ωB97M-V/C-PCM//B3LYP-D4 run on the aqueous cleavage of the Si-Si bond of SiH(OH)-SiH2 in the ring SiH(OH)(SiH2)4 (a cluster model of amorphous silicon) by OH⁻, 3 further explicit waters, etchant at 1 mol/L, direct path with no adduct (remark: this method missed its lab check; the change with temperature is unreliable; a lower path may exist) finished: decadic logarithm of the Eyring–Polanyi rate per bond in s⁻¹ at 80 °C with etchant at 1 mol dm⁻³ = 1.6
optB88-vdW//rev-vdW-DF2 run on surface reaction (CH₃)₃CN_ads → CH₃C(CH₂)(CH₃)N_ads + H_ads on single-crystal W(110) (remark: not checked against measurements) finished: surface reaction energy ΔE, each adsorbate in its own cell = -0.18 eV